Calculated properties

Formula; Symmetry; Functional; Net magnetic moment [μB/atom]
ZrFe₂P₂; I4/mmm; DFT (r2SCAN); 0.00
CaCeCu₂Ge₂; P3̄m1; DFT (r2SCAN); 0.00
Cs₂IrBr₆; Fm3̄m; r2SCAN+rVV10; 0.11
Eu₂Rh₅B₄; Fmmm; DFT (r2SCAN); 1.21
TlFeVS₃; P2₁/m; DFT (r2SCAN); 0.00
TiZn; P4/mmm; DFT (r2SCAN); 0.00
HfZr2Sb3; Cmcm; DFT (r2SCAN); 0.03
RbBiCuCl₆; C2; r2SCAN+rVV10; 0.11
Ca₂AlO₄; I4/mmm; DFT (r2SCAN); 0.14
V₂Ni₉Pt; P4/mmm; DFT (r2SCAN); 0.00
FeCoPt3; P21/m; DFT (r2SCAN); 1.28
SrGa₂NpBr₈; P2/m; r2SCAN+rVV10; 0.00
Gd(OH)₂Cl; Pnma; r2SCAN+rVV10; 0.58
Na₂USnS₄; P2/m; DFT (r2SCAN); 0.00
Na₂Mg₂F₇; Fd3̄m; DFT (r2SCAN); 0.09
BiMnPa₂O₈; I4̄; DFT (r2SCAN); 0.33
Co4ZnGa5; P4/mmm; DFT (r2SCAN); 0.00
Ta₆Cr₅Al; Immm; DFT (r2SCAN); 0.00
AgSn4(PO4)6; P-1; DFT (r2SCAN); 0.03
CsVOF3; Pbam; r2SCAN+U; 0.00
VCo2Pd; R-3m; DFT (r2SCAN); 0.28
AgCuF₄; I4/mcm; r2SCAN+U; 0.00
FeRh₉Ir₂; P4/mmm; DFT (r2SCAN); 0.00
K₂NiP₂O₆; R3̄m; r2SCAN+U; 0.00
RbEuF₃; R3̄c; DFT (r2SCAN); 1.40
CuPd₃O₆; R3; DFT (r2SCAN); 0.10
Ti₅Al₂Sn; I4/mcm; DFT (r2SCAN); 0.26
La2NiIr4Si3; P-4m2; DFT (r2SCAN); 0.00
Rb₄PbNp₃O₁₂; Im3̄m; r2SCAN+U; 0.00
VRu2Pd; P4/mmm; DFT (r2SCAN); 0.00
Y₂Cu₂O₅; Pnma; DFT (r2SCAN); 0.00
Li₇CoN₄; P4₂/nmc; DFT (r2SCAN); 0.00